Calculated properties

1. one Mo adatom on 0.25 ML Cl/Cu(100): r2SCAN+rVV10 (remark: not checked against measurements; a lower route may have been missed; the added element's arrangement is assumed) hopping diffusion barrier in the easiest direction 0.640 eV